Simulation summary

Task: estimate the transition-state theory on rev-vdW-DF2//r2SCAN+rVV10 result for the reaction W(CO)6 → W(CO)5* + CO* at a full inhibitor layer of butanethiol (bound by BuSH → C4H9S* + ½ H2; 6.1 per nm²) on bare W(110) slab (10 Pa gas pressure, 1.48 nm² cell) (remark: not checked against measurements; from a constrained structure, not a true saddle; other bonds change too; the inhibitors move aside, over an unknown barrier; the top may be a constrained point on the way into the layer; with estimated vibrations).
Answer: decadic logarithm of the rate coefficient in s⁻¹ for reaction out of the adsorbed state at 250 °C -46.5

Q: What does transition-state theory on optB88-vdW//r2SCAN+rVV10 give for the reaction Mo(C6H6)(C6H6·H)* + H2 → Mo(C6H6·H)(H2)* + C6H6 (with the co-reactant's H-H bond parted) on methylated amorphous SiO2 (a model of SiOCH), with 2.8 Si-CH3 and 1.4 OH per nm², carrying the product of O-H* + Mo(C6H6)2 → O-Mo(C6H6)(C6H6·H)* (1.45 nm² cell, gas at 10 Pa) (remark: not checked against measurements; a lower path may exist; one patch of a glass that a learned potential made; the adsorbed product is no minimum; the slab may have a lower form)?
A: The log10(net TOF / s⁻¹) at 150 °C, without competing reactions is -5.4, the log10(net TOF / s⁻¹) at 250 °C, without competing reactions is -3.7, the log10(net TOF / s⁻¹) at 350 °C, without competing reactions is -2.5 and the log10(net TOF / s⁻¹) at 450 °C, without competing reactions is -1.6.

Task: estimate the transition-state theory on optB88-vdW//r2SCAN+rVV10 result for WCl5 adsorbed on a full inhibitor layer of bis(dimethylamino)dimethylsilane (bound by SiMe2(NMe2)2 → SiC4H12N* + C2H6N*; 1.1 per nm²) on bare TiN(100) (1.78 nm² cell) (remark: not checked against measurements; with estimated vibrations).
Answer: Arrhenius activation energy for molecular desorption (400 °C) 2.79 eV, common logarithm of k_des in s⁻¹ for the molecularly adsorbed species leaving intact at 250 °C -8.2, common logarithm of k_des in s⁻¹ for the molecularly adsorbed species leaving intact at 400 °C -2.2 and common logarithm of k_des in s⁻¹ for the molecularly adsorbed species leaving intact at 550 °C 1.6

Task: estimate the optB88-vdW//r2SCAN+rVV10 result for the reaction O-H* + Hf(NMe2)4 → O-Hf(NMe2)3* + HNMe2 (Hf(NMe2)4 = tetrakis(dimethylamido)hafnium) at a full inhibitor layer of (dimethylamino)dimethyl(3,3,3-trifluoropropyl)silane (bound by SiMe2(C2H4CF3)(NMe2) + H* → SiC5H10F3* + C2H7N; 1.7 per nm²) on amorphous HfO₂ surface with an OH density of 6.7 nm⁻² (supercell area of 1.19 nm²) (remark: not checked against measurements; a surface atom is drawn up, over an unknown barrier; one patch of a glass that a learned potential made).
Answer: final-state energy with products adsorbed, relative to reactants at infinite separation -1.02 eV and E(separated products) − E(separated reactants) -0.61 eV

Q: What does r2SCAN+rVV10 give for bis(ethylcyclopentadienyl)ruthenium adsorbed on a full inhibitor layer of (dimethylamino)trimethylsilane (bound by SiMe3(NMe2) → SiC5H14N* + ½ H2; 2.2 per nm²), less one molecule per cell, on bare Ru(101̄0) slab (supercell area of 0.92 nm²) (remark: crowded by its periodic images; its electronic state is in doubt; r2SCAN+rVV10's magnetism here may be an artefact)?
A: The d(H_ads–Ru_surf), shortest is 2.18 angstrom, the precursor Ru height relative to the top of the undisturbed layer (highest heavy atom) is -0.1 angstrom and the adsorbate net charge from Bader analysis is -0.06 e.